DFT results

Ga29Ge13Se58 glass was studied in r2SCAN+rVV10 (remark: a learned potential made the glass; this method failed its lab check; its conductivities tend to be low), where its Allen–Feldman thermal conductivity κ_AF at T = 600 K equals 0.228 W/m·K. 95.3HfO2-4.7La2O3 glass (mol%) was studied in r2SCAN+rVV10 (remark: a learned potential made the glass; this method failed its lab check; its conductivities tend to be low), where its Allen–Feldman thermal conductivity κ_AF at T = 600 K equals 0.980 W/m·K. 55HfO2-29ZrO2-16SiO2 glass (mol%) was studied in r2SCAN+rVV10 (remark: a learned potential made the glass; this method failed its lab check; its conductivities tend to be low), where its Allen–Feldman thermal conductivity κ_AF at T = 100 K equals 0.400 W/m·K, its Allen–Feldman thermal conductivity κ_AF at T = 150 K equals 0.560 W/m·K, its Allen–Feldman thermal conductivity κ_AF at T = 200 K equals 0.680 W/m·K, its Allen–Feldman thermal conductivity κ_AF at T = 250 K equals 0.766 W/m·K, its Allen–Feldman thermal conductivity κ_AF at T = 400 K equals 0.908 W/m·K and its Allen–Feldman thermal conductivity κ_AF at T = 500 K equals 0.952 W/m·K. Within r2SCAN+rVV10, Hf0.91Si0.09O1.405N0.396 glass (remark: a learned potential made the glass; this method failed its lab check; its conductivities tend to be low) is found to have an Allen–Feldman thermal conductivity κ_AF at T = 100 K of 0.386 W/m·K, an Allen–Feldman thermal conductivity κ_AF at T = 150 K of 0.524 W/m·K, an Allen–Feldman thermal conductivity κ_AF at T = 200 K of 0.632 W/m·K, an Allen–Feldman thermal conductivity κ_AF at T = 250 K of 0.712 W/m·K, an Allen–Feldman thermal conductivity κ_AF at T = 400 K of 0.845 W/m·K and an Allen–Feldman thermal conductivity κ_AF at T = 500 K of 0.887 W/m·K. Within r2SCAN+rVV10, amorphous Si60C40 at 2.644 g/cm³ (remark: a learned potential made the glass; this method failed its lab check; its conductivities tend to be low) is found to have an Allen–Feldman thermal conductivity κ_AF at T = 100 K of 0.480 W/m·K, an Allen–Feldman thermal conductivity κ_AF at T = 150 K of 0.731 W/m·K, an Allen–Feldman thermal conductivity κ_AF at T = 200 K of 0.897 W/m·K, an Allen–Feldman thermal conductivity κ_AF at T = 250 K of 1.00 W/m·K, an Allen–Feldman thermal conductivity κ_AF at T = 400 K of 1.16 W/m·K and an Allen–Feldman thermal conductivity κ_AF at T = 500 K of 1.21 W/m·K. 66.3SnO2-14.1Ga2O3-8.6In2O3-11ZnO glass (mol%) was studied in r2SCAN+rVV10 (remark: a learned potential made the glass; this method failed its lab check; its conductivities tend to be low), where its Allen–Feldman thermal conductivity κ_AF at T = 600 K equals 0.963 W/m·K. Within r2SCAN+rVV10, 61SnO2-39ZnO glass (mol%) (remark: a learned potential made the glass; this method failed its lab check; its conductivities tend to be low) is found to have an Allen–Feldman thermal conductivity κ_AF at T = 100 K of 0.450 W/m·K, an Allen–Feldman thermal conductivity κ_AF at T = 150 K of 0.597 W/m·K, an Allen–Feldman thermal conductivity κ_AF at T = 200 K of 0.698 W/m·K, an Allen–Feldman thermal conductivity κ_AF at T = 250 K of 0.767 W/m·K, an Allen–Feldman thermal conductivity κ_AF at T = 400 K of 0.874 W/m·K and an Allen–Feldman thermal conductivity κ_AF at T = 500 K of 0.905 W/m·K. amorphous Ta59Lu22Si19 oxide was studied in r2SCAN+rVV10 (remark: a learned potential made the glass; this method failed its lab check; its conductivities tend to be low), where its Allen–Feldman thermal conductivity κ_AF at T = 600 K equals 0.732 W/m·K. C48Si39N13 glass (2.506 g/cm3) was studied in r2SCAN+rVV10 (remark: a learned potential made the glass; this method failed its lab check; its conductivities tend to be low), where its Allen–Feldman thermal conductivity κ_AF at T = 600 K equals 1.36 W/m·K. Within r2SCAN+rVV10, 19Ta2O5-36.9ZrO2-29.8HfO2-14.3SiO2 glass (mol%) (remark: a learned potential made the glass; this method failed its lab check; its conductivities tend to be low) is found to have an Allen–Feldman thermal conductivity κ_AF at T = 600 K of 0.859 W/m·K. Ge15Se75Te10 glass was studied in r2SCAN+rVV10 (remark: a learned potential made the glass; this method failed its lab check; its conductivities tend to be low), where its Allen–Feldman thermal conductivity κ_AF at T = 100 K equals 0.119 W/m·K, its Allen–Feldman thermal conductivity κ_AF at T = 150 K equals 0.124 W/m·K, its Allen–Feldman thermal conductivity κ_AF at T = 200 K equals 0.126 W/m·K, its Allen–Feldman thermal conductivity κ_AF at T = 250 K equals 0.128 W/m·K, its Allen–Feldman thermal conductivity κ_AF at T = 400 K equals 0.129 W/m·K and its Allen–Feldman thermal conductivity κ_AF at T = 500 K equals 0.129 W/m·K. amorphous Si73Al27 oxynitride with 43% N was studied in r2SCAN+rVV10 (remark: a learned potential made the glass; this method failed its lab check; its conductivities tend to be low), where its Allen–Feldman thermal conductivity κ_AF at T = 600 K equals 1.53 W/m·K.